Calculated properties

crystal & symmetry & case & theory & remark & result \\
\hline
Ba$_{4}$PtTi$_{2}$O$_{10}$ & Cmce & potassium substitutional on barium (K$_{Ba}$), 8f site at (0, 0.23, 0.1), most favorable growth conditions for the defect & r2SCAN with HSE06 band edges & further charges may be stable & formation energy in the 0 charge state with the Fermi level at the valence band maximum 0.71 eV; formation energy in the -1 charge state with the Fermi level at the valence band maximum 1.46 eV \\
orthorhombic Ta$_{3}$N$_{5}$ & - & germanium substitutional on tantalum (Ge$_{Ta}$), 8f site at (0, 0.13, 0.56) & DD-RSH-CAM & - & transition level ε(+3/+2) measured from the VBM 1.03 eV; transition level ε(+3/+2) measured down from the CBM 1.33 eV \\
Cd$_{2}$SnSiAs$_{4}$ & I-4 & (110) facet, CdSiAs$_{2}$-terminated, with As beneath, from the bulk band edges & HSE & - & ionisation energy 5.39 eV \\
C$_{11}$H$_{10}$O$_{3}$ & P2$_{1}$ & chlorine substitutional on oxygen (Cl$_{O}$), 2a (0.13, 0.5, 0.02) & r2SCAN+rVV10 with HSE06 band edges & - & unpaired-spin count for q = +1 0.00; unpaired-spin count for q = 0 1; unpaired-spin count for q = -1 0.00 \\